{"compound": "orthorhombic SnPb5O8", "space_group": "P21212", "method": "hybrid DFT (HSE06)", "calculated Eg (direct) [eV]": 2.45}